DFT results

| formula | symmetry | system | theory | average volume per atom [Å^3/atom] |
|---|---|---|---|---|
| orthorhombic Sn$_{2}$AuNb | #38 | - | r2SCAN meta-GGA | 21.2 |
| hexagonal Ti$_{3}$FeN$_{2}$ | #194 | - | DFT (PBEsol) | 10.7 |
| cubic GaZn$_{3}$Mn$_{4}$ | #229 | - | r2SCAN meta-GGA | 14.3 |
| wurtzite BeS | - | - | r2SCAN meta-GGA | 14.5 |
| orthorhombic SnZr$_{2}$O$_{5}$ | #62 | - | r2SCAN+rVV10 | 13.2 |
| Hf7Si | Pnma | - | r2SCAN meta-GGA | 21.4 |
| orthorhombic Hf$_{3}$GeSi | #65 | - | r2SCAN meta-GGA | 18.3 |
| monoclinic GaCu$_{3}$O$_{6}$ | #10 | - | r2SCAN meta-GGA | 10.0 |
| tetragonal SnMg$_{2}$S$_{4}$ | #82 | - | r2SCAN+rVV10 | 24.2 |
| rhombohedral Fe$_{8}$Ge | #148 | - | r2SCAN+rVV10 | 11.7 |
| cubic RhAs$_{2}$ | #205 | non-spin-polarized | r2SCAN+rVV10 | 17.4 |
| monoclinic GaLuO | #15 | - | r2SCAN meta-GGA | 16.0 |
| hexagonal RuAg$_{3}$Cl$_{6}$ | #176 | - | r2SCAN+rVV10 | 21.4 |
| tetragonal Cu$_{3}$O$_{4}$ | #88 | - | r2SCAN meta-GGA | 9.7 |
| trigonal Pd$_{3}$C$_{2}$ | #162 | - | r2SCAN meta-GGA | 13.3 |
| tetragonal Nb$_{3}$Li$_{2}$O$_{3}$ | #139 | - | r2SCAN meta-GGA | 11.6 |
| monoclinic MoAu$_{2}$PtO$_{6}$ | #15 | non-spin-polarized | r2SCAN meta-GGA | 15.2 |
| Cu2GaGe | P3m1 | - | r2SCAN meta-GGA | 15.4 |
| orthorhombic Ti$_{7}$Si$_{3}$ | #67 | - | r2SCAN meta-GGA | 15.6 |
| tetragonal CuLaSiTe$_{4}$ | #125 | - | r2SCAN+rVV10 | 28.8 |
| triclinic Mg$_{3}$BiO$_{5}$ | #2 | - | r2SCAN+rVV10 | 11.0 |
| orthorhombic IrY$_{2}$Se$_{5}$ | #55 | - | r2SCAN+rVV10 | 21.7 |
| Ag2MnSnTe4 | I-42m | - | r2SCAN+rVV10 | 32.4 |
| monoclinic ZrAl$_{2}$BaO$_{6}$ | #15 | - | r2SCAN meta-GGA | 14.1 |